## FeCu₅Y₂Ba₄O₁₄ (130) in #65, terminated by half a plane of O, with O, O, O, BaCu and YFe beneath
r²SCAN results
vacuum work function: 4.83 eV

## MoS₁.₂₇₃Te₀.₇₂₇ in #160, disordered solid solution
HSE06 results
computed bandgap energy: 1.49 eV

## gamma-Mg₂GeO₄, substitutional Al impurity at the Ge site
HSE06 results
remark: further charges may be stable
E(0/-1) - E_VBM: 1.02 eV
E_CBM - E(0/-1): 4.20 eV

## α-Al₂O₃, C-H pair (C(Al)–Hᵢ)
r²SCAN results
remark: C_Al–H_i(-2) has rearranged away from the named sites
E(0/-2) - E_VBM: 4.81 eV